Simulation summary

optB88-vdW//rev-vdW-DF2 run on Ru(cod)(CO)2 adsorbed on Ru(0001), cod: 1,5-cyclooctadiene (remark: the same calculation in rev-vdW-DF2 missed its lab check) finished: formation energy (against Ru(s), CH4(g), H2O(g) and H2(g)) = 8.50 eV
rev-vdW-DF2 run on MoCl adsorbed on Si-precovered Mo(321) with 16.2 Si atoms per nm², 1.11 nm² cell (remark: this method missed its lab check on clean surfaces) finished: formation energy (against Mo(s), HCl(g) and H2(g)) = -1.24 eV
HISS run on substitutional chlorine impurity (Cl_O) in low-density (5.24 g cm⁻³) amorphous InGaZnO4, at an O site originally bonded to Ga at 1.86 Å, Ga at 1.90 Å, Zn at 2.03 Å, Zn at 2.27 Å, Fermi level at the conduction band minimum, against ½Cl2 and ½O2 (remark: a learned potential made the glass; not checked against measurements; one site in one model) finished: formation energy (charge +1) = 2.50 eV
RPBE//rev-vdW-DF2 run on Rh(CH2CHCH)(CO)2 on Rh(111) (remark: the same calculation in rev-vdW-DF2 missed its lab check) finished: formation energy (against Rh(s), CH4(g), H2O(g) and H2(g)) = 6.73 eV